Calculated properties

AlGaSb2 (No. 156) | revPBE (remark: without LO-TO splitting) | maximum zone-center phonon frequency (no LO-TO splitting) 306 cm-1
rhombohedral antimony (No. 166), [11-20] axis strained uniaxially by +1% | PBEsol | unit-cell edge length a 4.325 angstrom | unit-cell edge length c 11.02 angstrom | density ρ 6.753 g/cm³ | average nearest-neighbor distance ⟨dNN⟩ 2.924 angstrom | d_min(Sb–first shell) 2.924 angstrom | longest Sb bond length in the first coordination shell 3.300 angstrom; vs experimental value: unstrained Sb (A7, R-3m): a = 4.307, c = 11.273 Å (299 K); unstrained Sb (α, R-3m): density = 6.68 g/cm³
ReW3 (No. 71) | r2SCAN (remark: without LO-TO splitting) | maximum zone-center phonon frequency (no LO-TO splitting) 210 cm-1
silica (SiO2) (No. 180) | PBE | me* 0.52 mₑ; vs experimental value: SiO2 (amorphous): electron mass = 0.5 m_e (film, tunnelling effective mass, thermally grown thin oxide, Fowler-Nordheim tunnelling)
AuN3Si2 (No. 36), biaxial ε∥ = +1.2%, (100) plane | HSE06@PBE | calculated E_gap 2.8 eV
CoRu (No. 156) | PBEsol | density ρ 11.16 g/cm³ | average nearest-neighbor distance ⟨dNN⟩ 2.497 angstrom | unit-cell edge length a 2.614 angstrom | unit-cell edge length c 32.18 angstrom | ⟨d⟩ from the Ru site to its 12 NNs 2.577 angstrom
C2SiZr (No. 156), biaxial ε∥ = +0.8%, (0001) plane | HSE06@PBE | calculated lowest direct bandgap 1.716 eV
Cd2SSe (No. 166) | MACE-MPA-0 (machine-learned potential) | lowest zone-centre optic mode frequency (negative when imaginary) 37.41 cm-1
GaN2Y (No. 166) | AM05 | volume per atom 12 Å3/atom
ScB3N4 (Imm2) | PBE+D3(BJ) | formation enthalpy -0.5 eV per atom
titanium monosilicide (TiSi) (No. 65), shear strain of +3.38% between the [010] and [001] directions | PBEsol | lowest zone-centre optic mode frequency (negative when imaginary) 144.5 cm-1
ZrSn3S8 (R-3m), -0.8% uniaxial strain along [0001] | AM05 | me* 0.48 mₑ
B2 nickel monoaluminide, shear strain of +4.5% between the [110] and [001] directions | PBEsol | average nearest-neighbor distance ⟨dNN⟩ 2.430 angstrom | d_min(Al–first shell) 2.430 angstrom | longest Al bond length in the first coordination shell 2.535 angstrom
O4SiSn (No. 166) | PBE | lowest zone-centre optic mode frequency (negative when imaginary) -240.5 cm-1
Co2Cu (No. 187) | WC | magnetic moment 1.1 μ_B/atom
CuAu-ordered GaInSb2, [100] axis strained uniaxially by +2.4% | PBE | lowest zone-centre optic mode frequency (negative when imaginary) 43.12 cm-1
scandium aluminate (ScAlO3) (No. 161), biaxial ε∥ = +3%, (0001) plane | PBE | unit-cell edge length a 5.265 angstrom | unit-cell edge length c 13.05 angstrom | density ρ 3.814 g/cm³ | average nearest-neighbor distance ⟨dNN⟩ 1.963 angstrom | d_min(Sc–first shell) 2.119 angstrom | longest Sc bond length in the first coordination shell 2.232 angstrom; vs experimental value: unstrained ScAlO3 (perovskite, Pnma): density = 4.28 g/cm³
Cd4Hg2SeTe5 (No. 156), biaxial ε∥ = -2.4%, (0001) plane | PBEsol | unit-cell edge length a 4.444 angstrom | unit-cell edge length c 22.75 angstrom | density ρ 6.692 g/cm³ | average nearest-neighbor distance ⟨dNN⟩ 2.749 angstrom | d_min(Se–first shell) 2.652 angstrom | longest Se bond length in the first coordination shell 2.679 angstrom
PtSe (No. 131) | LDA | calculated E_gap 0.0 eV
tin arsenide (SnAs) (No. 225), in the unit cell of SnSb | r2SCAN | C44 25.85 GPa | VRH Poisson's ratio 0.128 | vL (polycrystal) 3.179 km s⁻¹ | polycrystalline shear wave velocity 2.077 km s⁻¹ | Debye temperature ΘD from the average sound velocity 220.7 K
CrMoN2 (No. 164) | SevenNet-l3i5 (machine-learned potential) | volume per atom 9 Å3/atom
LiNbS3 (No. 161), biaxial ε∥ = -1.5%, (0001) plane | r2SCAN | strain along the (0001) plane normal 1.114 %
CSi3O8 (Cmmm) | PBE | calculated lowest direct bandgap 1.964 eV
Ni7Pt (No. 12) | PBEsol | unit-cell edge length a 8.672 angstrom | b-axis length 5.008 angstrom | unit-cell edge length c 4.327 angstrom | density ρ 11.37 g/cm³ | average nearest-neighbor distance ⟨dNN⟩ 2.466 angstrom | cell angle beta (conventional cell) 109.6 degrees
AlGa2O6Y (No. 8) | PBEsol | me* 0.32 mₑ
Gd2GeSi (No. 38), biaxial ε∥ = +1.6%, (001) plane | PBEsol | volume per atom 23 Å3/atom
GaIn3S4 (No. 156) | PBEsol+D3 | me* 0.14 mₑ
Hf2LaNaO6 (No. 121), biaxial ε∥ = -1%, (110) plane | r2SCAN | directional harmonic mean hole mass ⟨1/mh*⟩⁻¹ 1.180 mₑ | ⟨σ∥⟩ (tension positive) -4.154 GPa
Fe2Th (No. 227) | r2SCAN | unit-cell edge length a 7.479 angstrom | density ρ 10.91 g/cm³ | average nearest-neighbor distance ⟨dNN⟩ 2.796 angstrom | d_min(Fe–first shell) 2.644 angstrom | longest Fe bond length in the first coordination shell 2.644 angstrom
Ag2Eu2Ge3 (No. 63) | PBE+U | unit-cell edge length a 4.596 angstrom | b-axis length 19.50 angstrom | unit-cell edge length c 7.251 angstrom
Ca3PSb (Pmm2), -2.25% biaxial strain in the (010) plane, other dimensions held | PET-MAD-S 1.6 (machine-learned potential) | lowest zone-centre optic mode frequency (negative when imaginary) 77.33 cm-1
NbWMo2S8 (Pmm2) | GFN1-xTB (tight binding) | near-Fermi-level density of states (DOS, window half-width ≈ 0.4 eV) 0.320 states/eV per atom | VRH shear modulus G 24.68 GPa | Hill-averaged Young's modulus 64.35 GPa | VRH Poisson's ratio 0.304